Pt(CH2) adsorbed on Pt(111) was studied in rev-vdW-DF2 (remark: this method missed its lab check), where its formation energy (against Pt(s), CH4(g) and H2(g)) equals 1.62 eV.

Within RPBE//rev-vdW-DF2, RuO(chd) adsorbed on Ru(10-15) (chd: 1,3-cyclohexadiene) (remark: the same calculation in rev-vdW-DF2 missed its lab check) is found to have a formation energy (against Ru(s), CH4(g), H2O(g) and H2(g)) of 6.25 eV.

Within optB88-vdW//rev-vdW-DF2, cyclo[CH2CH2CH2CH2CH2CH2CH2CH](ads) on Cu(111) (remark: the same calculation in rev-vdW-DF2 missed its lab check) is found to have a formation energy (against CH4(g) and H2(g)) of 5.97 eV.

Within HSE06 (relaxed in HSE06), N on O's site in amorphous Ga-Zn oxide (Ga:Zn = 2:1) (at an O site originally bonded to Ga at 1.86 Å, Ga at 1.92 Å, Ga at 2.02 Å, Fermi level at the conduction band minimum, against ½N2 and ½O2) (remark: a learned potential made the glass; not checked against measurements, and a related check on crystals missed; one site in one model) is found to have a formation energy (charge 0) of 4.61 eV and a formation energy (charge -1) of 3.14 eV.

Within DD-PBE0, N on O's site in amorphous InGaZnO4 of low density (4.75 g/cm³) (at an O site originally bonded to In at 2.11 Å, In at 2.14 Å, In at 2.26 Å, Fermi level at the conduction band minimum, against ½N2 and ½O2) (remark: a learned potential made the glass; not checked against measurements, and a related check on crystals missed; a single hole may be bound too weakly; one site in one model) is found to have a formation energy (charge 0) of 4.50 eV.

CH3C(CH)O on the mixed aluminum/cobalt-terminated CoAl (110) surface was studied in optB88-vdW//rev-vdW-DF2 (remark: the same calculation in rev-vdW-DF2 missed its lab check), where its formation energy (against CH4(g), H2O(g) and H2(g)) equals 2.17 eV.

Within RPBE//rev-vdW-DF2, Mo(CO)4 on Mo(110) (remark: the same calculation in rev-vdW-DF2 missed its lab check) is found to have a formation energy (against Mo(s), CH4(g), H2O(g) and H2(g)) of 5.83 eV.

the cyclic fragment cyclo[CCCH2CCHCHCHCH] on the Si-terminated PtSi(011) slab (cell axes b < a < c) was studied in RPBE//rev-vdW-DF2 (remark: the same calculation in rev-vdW-DF2 missed its lab check), where its formation energy (against CH4(g) and H2(g)) equals 12.30 eV.